First-principles data

compound	space group	system	theory	result
FeB-type manganese monoboride	-	(001) surface plane, 8.1 Å film	GGA-PBEsol	mean NN distance 1.926 angstrom; geometric slab thickness excluding atomic radii 6.938 angstrom; minimum interatomic distance 1.702 angstrom
hafnia	P4₂/nmc, #137	(100) surface plane, 12.4 Å film	GGA-PBEsol	mean NN distance 2.038 angstrom; geometric slab thickness excluding atomic radii 10.98 angstrom; minimum interatomic distance 2.003 angstrom
NbW	P21/m	(001) surface, 10.6 Å film	GGA-PBE	mean NN distance 2.689 angstrom; geometric slab thickness excluding atomic radii 8.990 angstrom; minimum interatomic distance 2.602 angstrom
tin	-	slab model of the (100) surface, about 12 Å thick, with In for the outermost Sn	GGA-PBE	mean NN distance 3.026 angstrom; thickness d from the bottommost to the topmost atom 8.495 angstrom; distance from a substituted site to the nearest host atom in the film 3.246 angstrom
orthorhombic nickel germanide	Pnma, #62	(010) surface plane, 3.5 Å film	GGA-PBE	mean NN distance 2.387 angstrom; geometric slab thickness excluding atomic radii 2.643 angstrom; minimum interatomic distance 2.387 angstrom
Pb₂CGe	R3m, #160	(112̄0) surface plane, 8.2 Å film	GGA-PBEsol	mean NN distance 2.264 angstrom; geometric slab thickness excluding atomic radii 6.772 angstrom; minimum interatomic distance 1.893 angstrom
D03 triiron silicide	-	(110) surface plane, 7.8 Å film	GGA-PBEsol	mean NN distance 2.393 angstrom; geometric slab thickness excluding atomic radii 5.999 angstrom; minimum interatomic distance 2.381 angstrom
thallium(I) iodide	Cmcm, #63	two-dimensional crystal, 1 layer	rev-vdW-DF2	mean NN distance 3.299 angstrom; thickness d from the bottommost to the topmost atom 3.480 angstrom; unit cell dimension a 4.927 angstrom
ordered Mg₀.₅Cd₀.₅Ag	Fm3̄m, #225	(110) surface plane, 4.7 Å film	GGA-PBEsol	mean NN distance 2.822 angstrom; geometric slab thickness excluding atomic radii 2.572 angstrom; minimum interatomic distance 2.812 angstrom
GeZrO₄	Cmmm, #65	(010) surface plane, 10.0 Å film	r2SCAN meta-GGA	mean NN distance 1.941 angstrom; geometric slab thickness excluding atomic radii 9.164 angstrom; minimum interatomic distance 1.839 angstrom
CoPd	P-6m2	(11-20) surface, 4.0 Å film	GGA-PBEsol	mean NN distance 2.385 angstrom; geometric slab thickness excluding atomic radii 2.741 angstrom; minimum interatomic distance 2.151 angstrom
ordered InAs₀.₈Sb₀.₂	I4̄m2, #119	(100) surface plane, 8.8 Å film	GGA-PBEsol	mean NN distance 2.643 angstrom; geometric slab thickness excluding atomic radii 7.310 angstrom; minimum interatomic distance 2.607 angstrom
MnGaGe	P4/nmm, #129	(001) surface plane, 11.7 Å film	GGA-PBE	mean NN distance 2.601 angstrom; geometric slab thickness excluding atomic radii 9.748 angstrom; minimum interatomic distance 2.534 angstrom
Pb6S5Se	C2/m	(100) surface, 6.4 Å film	GGA-PBE	mean NN distance 2.689 angstrom; geometric slab thickness excluding atomic radii 4.234 angstrom; minimum interatomic distance 2.552 angstrom
Ti₂HfCN₂	Imm2, #44	(010) surface plane, 4.3 Å film	r2SCAN meta-GGA	mean NN distance 2.096 angstrom; geometric slab thickness excluding atomic radii 2.366 angstrom; minimum interatomic distance 2.075 angstrom
YSc₄N₅	Immm, #71	(010) surface plane, 4.6 Å film	GGA-PBE	mean NN distance 2.155 angstrom; geometric slab thickness excluding atomic radii 2.741 angstrom; minimum interatomic distance 2.115 angstrom